Computed values

When the reaction Ru(cymene)(chd)* + O* → Ru(cyclo[C(CH(CH3)2)CHCHC(CH2)CHCH])(chd)* + OH* on Ru(0001) precovered with 5.0 O per nm² (1.59 nm² cell, chd: 1,3-cyclohexadiene, cymene: p-cymene) is calculated with harmonic transition-state theory on RPBE//rev-vdW-DF2 (remark: may be too fast, as any rise to the separated fragments isn't counted), the 200 °C forward rate constant per site at unit coverages, log10(k/s⁻¹) is -9.7, the 300 °C forward rate constant per site at unit coverages, log10(k/s⁻¹) is -5.8 and the 400 °C forward rate constant per site at unit coverages, log10(k/s⁻¹) is -3.1.
We ran DD-PBE0 on HSE06 geometries on a F–C defect pair (F_O–C_O) in HZO [Pc] (polar orthorhombic phase, Hf and Zr in alternate (001) planes, charge -2, spin 1/2, on the O site with 1 Hf and 2 Zr at a mean 2.11 Å and the O site with 2 Hf and 2 Zr at a mean 2.19 Å, about C1 symmetry, nucleus: Hf with 7 O at 2.05 to 2.26 Å, 3.23 Å from the atom with the most spin) and found that its ∫(ρ↑ − ρ↓) dV over the atom's Voronoi cell is 0.077 electrons.
We ran optB88-vdW on rev-vdW-DF2 geometries on an ordered monolayer of the phosphonic acid C4H11O3P (R-PO(OH)2 → RPO3H* + ½ H2, R = butyl) on adsorbate-free Al(111) surface (2-molecule cell, 4.15 molecules/nm²) (remark: not checked against measurements; a thicker slab binds a little more weakly) and found that its monolayer formation energy per molecule from the uncoated substrate and the vapor (negative values favorable) is -3.08 eV.
When a C atom (bonded to 3 H and C) of intact adsorbed acetic acid on bare zinc-blende ZnS(110) (0.82 nm⁻² coverage) is calculated with HSE06 ΔSCF on r²SCAN+rVV10 geometries (remark: its lab check passed, but had no case like this), the C 1s core-level binding energy (CLBE, from the surface's pre-adsorption vacuum level, aligned to one measured peak) is 291.21 eV.
When a Ga atom (bonded to 4 O and 1 H; to 5 O without the defect; 1.90 Å from the defect) at an O vacancy holding one H (charge -1; as H on metal; the missing O was bonded to 2 Ga and 2 Zn; nearest metals Ga at 1.6 Å, Ga at 2.1 Å, Zn at 2.4 Å, Zn at 3.3 Å and Zn at 3.4 Å) in a-GaZnO (Ga:Zn = 2:1) is calculated with r²SCAN (remark: such values missed their lab check; a learned potential made the glass; metals trap two of the electrons; includes a lasting rearrangement of the glass), the C_Q(⁷¹Ga) is -22.9 MHz and the quadrupolar asymmetry parameter η_Q is 0.87.
When the TiN/o-Hf₀.₅Zr₀.₅O₂/TiN stack in short circuit ((001)-oriented Pca2_1 film, N-terminated (111) electrodes) (8 cation planes thick, ordered alloy, rock-salt TiN strained to fit the film, abrupt single-domain model, polarization counted from cubic fluorite, with 1 O removed for each outermost cation at its top interface, polarized away from the top interface, planes counted from the interface that the polarization points away from) is calculated with r²SCAN+rVV10 (remark: not checked against measurements), the DOS(E_F) of cation plane 7 is 0.00056 per eV per cation and the DOS(E_F) of cation plane 8 is 0.0080 per eV per cation.
We ran r²SCAN on PBEsol geometries on randomly placed Sn atoms on Ta sites in Ta [Im-3m] (3.0 per 100 lattice sites) and found that its g(E_F), electronic density of states per atom at the Fermi level is 1.1 states/(eV atom).
We ran LAK on r²SCAN geometries on a Zn atom (bonded to 3 O and 1 H; to 4 O without the defect; 1.68 Å from the defect) at an O vacancy holding one H (charge +1; as H on metal; the missing O was bonded to 4 Zn; nearest metals Zn at 2.0 Å, Zn at 2.0 Å, Zn at 2.9 Å, Zn at 2.9 Å and Zn at 3.3 Å) in amorphous oxide with a metal composition of In:Ga:Zn = 1:3:6 (remark: such values missed their lab check; a learned potential made the glass) and found that its ⁶⁷Zn NQCC (C_Q) is 19.9 MHz.